First-principles data

## C6H4N2O10Zn in C2/c
HSE06 results
calculated least direct gap: 3.08 eV
calculated band gap with spin-orbit coupling: 3.08 eV

## LiAgCu2O2 in Ibam
r2SCAN results
quadrupole coupling size (O): 0.567 MHz
highest NQR line (O): 0.164 MHz

## Ba2AcPaN4 in P2/m
r2SCAN results
calculated band gap with spin-orbit coupling: 0.00 eV

## BaVWO6 in C2
r²SCAN+U results
gap slope with pressure: -10.8 meV/GPa
calculated gap slope with log volume: 0.95 eV
calculated least direct gap slope with log volume: 0.79 eV
log moment slope with log volume: 0.22
hydrostatic bulk modulus: 87.8 GPa

## RbLiBe2Br6 in R-3
r²SCAN+rVV10 results
energy of formation: -1.39 eV per atom

## CaLa4Y15 in P4/mmm
r2SCAN results
states at the Fermi level per eV per atom of its element (Ca 3d): 0.39
states at the Fermi level per eV per atom of its element (La 5d): 0.88
states at the Fermi level per eV per atom of its element (La 4f): 0.095
states at the Fermi level per eV per atom of its element (Y 4d): 0.80

## Pd3Zn in I4/mmm
r2SCAN results
reflectance (450 nm): 61 %
reflectance (550 nm): 64 %
reflectance (633 nm): 66 %
reflectance (650 nm): 67 %

## Ba3Rh2ZrO9 in P63/mmc
r2SCAN results
shear modulus: 63.5 GPa
Young's modulus: 166 GPa
Poisson ratio: 0.31
density: 6.77 g/cm³
hydrostatic bulk modulus: 141 GPa
universal anisotropy index: 0.16

## Ta5Si in Cmmm
r2SCAN results
mean Bader charge (Ta): 0.23 e
mean Bader charge (Si): -1.13 e

## K2MgUS4 in P2/m
r²SCAN+rVV10 results
hole mass (along b): 0.58 m_e
hole mass (along [101]): 26 m_e

## Ba3Fe2O7 in I4/mmm
r²SCAN+U results
nearest neighbours (Fe–O): 1.92 Å
nearest neighbours (Ba–O): 2.72 Å

## Ce2MgCu2 in P4/mbm
r2SCAN results
net moment: 0.00 μB per atom